r²SCAN run on MgCu2Be3 [P6/mmm], (21-30) surface finished: surface energy γ = 1.91 J/m^2
DD-r2SCANH with spin-orbit coupling run on NaGeB3 [R-3m] finished: excess of the smallest direct bandgap over the fundamental bandgap at the DD-r2SCANH level = 0.26 eV
r2SCAN+rVV10 run on B9C2N9 [No. 6] finished: formation energy from the elements = -1.25 eV/atom
r²SCAN run on BN [F-43m], (110) surface finished: surface energy γ = 2.88 J/m^2
r²SCAN run on In3B7N10 [No. 174] finished: average volume per atom = 11.7 Å^3/atom
r²SCAN run on CsVO3 (caesium metavanadate) [No. 57] finished: formation energy from the elements = -2.56 eV/atom
r²SCAN run on MnPd7 [Fm-3m] finished: shear modulus = 58 GPa, Young modulus = 157 GPa
r²SCAN run on CeScSb2 [Fd-3m] finished: density = 6.02 g/cm^3, decomposition energy ΔE_d (compound minus competing phases) = 24 meV/atom, atomization energy per atom = 4.52 eV/atom, Fermi-level density of states = 0.39 per eV per atom
HSEsol run on rock-salt magnesium sulphide finished: magnetic moment per atom = 0.00 Bohr magnetons per atom
r²SCAN run on MgPtO2(OH)2 [C2/c] finished: average volume per atom = 9.6 Å^3/atom
r²SCAN run on RbBaZrNbO6 [R-3m] finished: shear modulus = 107 GPa, Young modulus = 265 GPa
r2SCAN+rVV10 run on In7GaP8 [F-43m] finished: formation energy from the elements = -0.36 eV/atom